Simulation summary

Compound; Functional; Remark; Result
SnSe₂ (0001) on top of hexagonal MoS₂ (0001); r2SCAN+rVV10; -; "work of separation 0.285 J/m²; shortest distance across 3.48 Å; interface dipole -0.0834 eV"
PtSn (101̄0) on top of cubic TaN (100); r2SCAN+rVV10; -; "work of separation 1.36 J/m²; shortest distance across 2.30 Å; contact potential 1.34 eV"
cubic LaAlO₃ (110) on top of CdZnTe₂ (100) [zincblende (110)], coincidence cell 3; r2SCAN+rVV10; -; "work of separation 0.508 J/m²; shortest distance across 1.92 Å; interface dipole -0.565 eV"
P63/mmc BN(0001) on F-43m BeS(111)B; r2SCAN+rVV10; -; "work of separation 0.451 J/m²; shortest distance across 1.93 Å; interface dipole -1.90 eV"
NaF (100) on top of CuGaS₂ (101); r2SCAN+rVV10; -; "work of separation 0.234 J/m²; shortest distance across 2.16 Å; interface dipole -0.919 eV"
Ti₃O (0001) on top of Hf₃AlN (010); r2SCAN+rVV10; -; "work of separation 4.02 J/m²; shortest distance across 2.70 Å; contact potential 0.498 eV"
Nb₅B₆ (010) on top of hexagonal MoS₂ (0001); r2SCAN+rVV10; this method failed a lab check: work of separation; work of separation 1.94 J/m²
C2/m As2Te3(201) on P42/mnm SnO2(100); r2SCAN+rVV10; -; "work of separation 0.290 J/m²; shortest distance across 3.02 Å; interface dipole -1.24 eV"